Computed values

Calculations on gaseous ZrO(OH) (name: hydroxooxozirconium) with ωB97M-V without VV10//ωB97X-D3(BJ) yield a permanent electric dipole moment of 3.04 D.

With RPBE//rev-vdW-DF2, we obtain for the reaction CH3CH* → CH3C* + H* on Si-terminated ZrSi2(021) (axes c < a < b) an activation energy (Ea) relative to the adsorbed reactant state of 0.85 eV.

Calculations on the iron–niobium neutral-atom pair in isolation (pair energy minus the sum of the isolated-atom energies, lowest state found) with scalar-relativistic CCSD(T) (remark: not checked against measurements; less sure, as one determinant describes the pair poorly) yield an interaction energy at a separation of 1.1 Å of 53.77 eV, an interaction energy at a separation of 1.3 Å of 15.65 eV, an interaction energy at a separation of 1.5 Å of 2.439 eV and an interaction energy at a separation of 1.6 Å of -0.091 eV.

With ωB97M-V//ωB97X-D3(BJ), we obtain for the gas-phase dissociative ionization e⁻ + GaH(NMe3) → GaH⁺ + NMe3 + 2 e⁻ (remark: not checked against measurements) a thermochemical onset at 0 K of 9.02 eV.

Calculations on the reaction Ru(EtCp)2* + H* → Ru(EtCp)* + EtCpH* on Ru(10-15) (EtCpH: 1-ethylcyclopentadiene) with rev-vdW-DF2 (remark: this method puts whole depositions too far uphill) yield a surface reaction energy ΔE, each adsorbate in its own cell of -2.00 eV.

Calculations on the vapor-phase elimination of atomic I from AlBrI to give AlBr with PBE0-D3(BJ)//ωB97X-D3(BJ) (remark: not checked against measurements) yield a BDE at 0 K of 1.78 eV.

Calculations on aqueous [Pt(OH)3(H2O)3]⁺ (octahedral, singlet) with B3LYP-D4/C-PCM with no outer waters yield a r(O–H) for the most positive H of 0.976 Å, a ZPE correction of 310.9 kJ/mol and a CN_Pt of 6.

Calculations on the elementary step H₂O* + F* → HF* + OH* on W(110) with harmonic transition-state theory on rev-vdW-DF2 (remark: this method missed its lab check on barriers) yield a log10 of the site-normalized backward rate constant in s⁻¹ at unit coverages, 300 °C of 10.9.